First-principles data

We ran rev-vdW-DF2//r²SCAN+rVV10 on the etch step *In + *PH2 + HF(g) → *In-F + PH3(g) (HF turning PH2 into PH3; once the site has reacted with 2 HF) on (110) face of InP with no preadsorbed species (simulation box with 1.47 nm² in-plane area) (remark: not checked against measurements; a better way to the gas may need less) and found that its desorption energy of the gaseous product is 1.06 eV.